Computed values

* neodymium(III) arsenate (space group I41/a): r2SCAN meta-GGA Froehlich coupling parameter of the electron polaron 2.08, E_b (electron polaron) 123 meV, electron polaron mass 0.72 m0, α_h 6.30, effective LO phonon energy ħω_LO 58 meV
* monopotassium phosphate (space group Fdd2): r2SCAN meta-GGA Froehlich coupling parameter of the electron polaron 3.17, E_b (electron polaron) 222 meV, electron polaron mass 1.0 m0, effective LO phonon energy ħω_LO 67 meV